Calculated properties

Q: What does harmonic transition-state theory on RPBE//rev-vdW-DF2 give for the CH3CH2OH + I → CH3CH2O + HI reaction with all species adsorbed on Mo(110)?
A: The log10(kf/s⁻¹) at 200 °C, per site at unit coverages is -0.7, the log10(kf/s⁻¹) at 300 °C, per site at unit coverages is 1.7, the log10(kf/s⁻¹) at 400 °C, per site at unit coverages is 3.3 and the log10 of the reverse rate constant in s⁻¹ at 300 °C, per site at unit coverages is 9.0.

Task: estimate the harmonic transition-state theory on RPBE//rev-vdW-DF2 result for the elementary step Ru(acac)2* + O* → Ru(CH3C(O)CHC(CH2)O)(acac)* + OH* over Ru(10-11) (acac: acetylacetonate).
Answer: log10(kf/s⁻¹) at 200 °C, per site at unit coverages -0.6, log10(kf/s⁻¹) at 300 °C, per site at unit coverages 1.6, log10(kf/s⁻¹) at 400 °C, per site at unit coverages 3.2 and log10 of the reverse rate constant in s⁻¹ at 300 °C, per site at unit coverages 4.3